{"formula": "TiN", "sg": "Fm-3m", "case": "kink in the step along [010] on the (100) surface, unreconstructed, from the vicinal (13 -1 3) surface with kinks 6.3 Å apart and terraces 9.1 Å wide, the sort of kink that has 0.5 fewer N atoms than the crystal and its terraces would have, for the Ti atom with 4 neighbours within 2.53 Å", "xc": "PBEsol", "atomic shift from the bulk-truncated position perpendicular to the vicinal plane (positive toward the vacuum) [Å]": -0.15, "mean bond-length relaxation (d − d_bulk)/d_bulk [%]": -3.7, "centroid of the occupied d-projected DOS with respect to E_F [eV]": -3.25}
{"formula": "TiSi2(100)", "sg": "Cmcm, no. 63", "case": "C49-type (a < c < b setting), 15.9 Å-thick slab, p(1×1) relaxation, cleavage splitting one atomic layer between both surfaces, terminations of 1 Ti + 1 Si and 1 Ti + 3 Si per cell, on the 1 Ti + 3 Si termination, Si at 1.02 Å depth below the topmost atom", "xc": "r²SCAN", "remark": "r2SCAN probably overstates the clean faces' magnetism", "out-of-plane displacement Δz from the bulk site (positive outward) [Å]": -0.01, "lateral atomic relaxation from the bulk-truncated position [Å]": 0.45, "QTAIM atomic charge [e]": -0.60, "nearest-neighbor Si-Si distance [Å]": 2.312, "atomic magnetic moment [Bohr magnetons]": 0.00}
{"formula": "CuAu(100)", "sg": "P4/mmm, no. 123", "case": "CuAu-type (L1_0), slab thickness 16.1 Å, 1×1 in-plane periodicity, relaxed, separated at an interplanar spacing of 2.01 Å, Cu and Au outermost on each side, top-layer Au atom", "xc": "r²SCAN", "out-of-plane displacement Δz from the bulk site (positive outward) [Å]": -0.01, "lateral atomic relaxation from the bulk-truncated position [Å]": 0.00, "QTAIM atomic charge [e]": -0.37, "minimum Au-Cu distance [Å]": 2.677}
{"formula": "IrO2(100)", "sg": "P4_2/mnm, no. 136", "case": "tetragonal rutile structure, 18.0 Å slab cleaved where the atomic layers lie 0.53 Å apart, both surfaces ending in O, optimized (1×1) geometry, O site 2.38 Å inward from the outermost surface atom", "xc": "r²SCAN", "remark": "r2SCAN probably overstates the clean faces' magnetism", "out-of-plane displacement Δz from the bulk site (positive outward) [Å]": -0.06, "lateral atomic relaxation from the bulk-truncated position [Å]": 0.07, "QTAIM atomic charge [e]": -0.87, "minimum O-Ir distance [Å]": 1.931, "atomic magnetic moment [Bohr magnetons]": 0.04}